Computed values

Task: estimate the PBEsol+DMFT result for NbTiZrN₃ (010) (C2/c) (4.7 Å film).
Answer: theoretical bandgap 0.00 eV

Q: What does HSE06 give for Bi₂CuY (100) (P4/nmm) (9.0 Å film)?
A: The theoretical bandgap is 0.00 eV.

Task: estimate the PBEsol result for the (11-20) surface of MnFe3Co3 (R3m) (4.9 Å film) (remark: doubtful).
Answer: theoretical bandgap 0.00 eV

Task: estimate the r2SCAN result for In₃Ca₂ (100) (Fdd2) (10.8 Å film).
Answer: theoretical bandgap 0.00 eV

Q: What does HSE06 give for YGe₃ (100) (Cmcm) (4.0 Å film)?
A: The theoretical bandgap is 0.00 eV.

Task: estimate the HSE06 result for a (010) film of Sc2ZrNiAu2Al3 (about 12 Å thick ({10-10} on the underlying hexagonal axes), with Ag for the outermost Au).
Answer: theoretical bandgap 0.00 eV

Task: estimate the HSE12s result for Pb₆CdZnZr₁₀ (P3̄1m).
Answer: theoretical bandgap 0.00 eV

Task: estimate the HSE06 result for NbC₂ (P6₃/mmc).
Answer: theoretical bandgap 0.00 eV

Task: estimate the r2SCAN result for Cu₄Ti₃Ge₂ (101̄0) (P6̄2m) (10.6 Å film).
Answer: theoretical bandgap 0.00 eV

Task: estimate the PBEsol result for Hf3VAl2C2 (P3m1).
Answer: theoretical bandgap 0.00 eV

Task: estimate the HSE06 result for NiZr₃ (Cmcm).
Answer: theoretical bandgap 0.00 eV

Q: What does HSE12 give for RhPt5 (Cmmm)?
A: The theoretical bandgap is 0.00 eV.

Q: What does HSE06 give for Al₂Ca₃Si₂ (010) (Immm) (11.1 Å film)?
A: The theoretical bandgap is 0.00 eV.

Q: What does HSE06@PBE give for the (001) surface of GeSiO4 (P-421m) (11.2 Å film)?
A: The theoretical bandgap is 2.93 eV.

Task: estimate the HSEsol result for ordered Sb₂Se₁.₅Te₁.₅ (100) (Immm) (8.5 Å film).
Answer: theoretical bandgap 0.00 eV
In the lab, bulk Sb2Se1.5Te1.5 (alloy) shows an optical gap of 0.09 eV (optical properties).

Task: estimate the LDA result for SnWS₄ (P1).
Answer: theoretical bandgap 0.00 eV

Q: What does HISS give for the (110) surface of WRu2Zn (P4/mmm) (6.5 Å film)?
A: The theoretical bandgap is 0.00 eV.

Task: estimate the HSE06 result for zeta-Fe2N-type CV₂ (110) (3.5 Å film).
Answer: theoretical bandgap 0.00 eV
As measured, bulk VC0.5 (alloy, orthorhombic, Pbcn) has a band gap of 0 eV (a metal, no gap).

Q: What does HSE06 give for the (110) surface of Nb2VMo (Fm-3m) (4.5 Å film)?
A: The theoretical bandgap is 0.00 eV.

Q: What does PBEsol give for Ag₂LaCa₂Ge₂ (112̄0) (R3̄m) (6.8 Å film)?
A: The theoretical bandgap is 0.00 eV.

Task: estimate the PBEsol result for Co₂RhFe₃ (110) (P4/mmm) (4.0 Å film).
Answer: theoretical bandgap 0.00 eV

Q: What does r2SCAN give for CaHSBr (112̄0) (P6₃mc) (4.3 Å film)?
A: The theoretical bandgap is 4.88 eV.

Q: What does optPBE-vdW give for ordered Ta₀.₇₅Nb₀.₂₅Ru (I4/mmm)?
A: The theoretical bandgap is 0.00 eV.

Q: What does HSE06 give for CuBa₂O₄ (001) (I4/mmm) (6.4 Å film)?
A: The theoretical bandgap is 0.00 eV.

Q: What does HSE06 give for ZnRh₄Sc₂Ge (C2/m)?
A: The theoretical bandgap is 0.00 eV.

Task: estimate the PBEsol result for SrBaPBr (112̄0) (R3m) (9.0 Å film).
Answer: theoretical bandgap 1.20 eV

Q: What does HISS give for CmAs (Fm3̄m)?
A: The theoretical bandgap is 0.00 eV.

Task: estimate the r2SCAN+SOC result for the (110) surface of Y2CuGa (Fm-3m) (12.3 Å film).
Answer: theoretical bandgap 0.00 eV

Task: estimate the r2SCAN result for BiAgSr (001) (P4/nmm) (7.5 Å film) (remark: doubtful: the gap is so narrow that the bands may be crossed or inverted).
Answer: theoretical bandgap 0.05 eV

Q: What does HISS give for Al₃Cu₄Ag (112̄0) (P3m1) (6.8 Å film)?
A: The theoretical bandgap is 0.00 eV.

Q: What does HSE06 give for ordered Cd₀.₂Zn₀.₈Te (010) (Cm) (4.3 Å film)?
A: The theoretical bandgap is 3.11 eV.

Q: What does HSE06 give for GaNi₂Ge₂ (100) (Pmmn) (6.0 Å film)?
A: The theoretical bandgap is 0.00 eV.